First-principles data

We ran HSE06 on r²SCAN geometries on the 96 O atoms in amorphous InGaZnO4 of low density (4.75 g/cm³) (defect-free, quenched sample 2) (remark: such values missed their lab check; a learned potential made the glass) and found that its site-averaged absolute value of C_Q for ¹⁷O (all O sites) is 4.52 MHz, its average absolute ¹⁷O NQCC (C_Q) across the 73 sites bonded to 3 metal cations is 5.07 MHz and its average absolute ¹⁷O NQCC (C_Q) across the 23 sites bonded to 4 metal cations is 2.77 MHz.